Calculated properties

| formula | symmetry | functional | remark | bulk modulus [GPa] | experiment |
|---|---|---|---|---|---|
| Pt₂AuCu | P4/mmm | EAM (force field) | - | 230 | - |
| In₅As₂Sb₃ | R3̄m | r2SCAN | - | 60 | - |
| Ti3Ni2Ga | P4/mmm | HSE06 | - | 146 | - |
| ReMo2Mn | F-43m | MACE-MPA-0 (machine-learned potential) | not the ground state | 246 | - |
| zinc-blende CdSe | F4̄3m | PET-OMAD-S (machine-learned potential) | - | 51 | CdSe (P63mc): bulk modulus 55 GPa |
| Ag₃TaSSe₃ | R3m | PET-OMat-S (machine-learned potential) | - | 21 | - |
| NaK₂F₃ | I4/mmm | PBEsol | - | 35 | - |
| Nb₂Ag | Fmmm | PBEsol | - | 163 | - |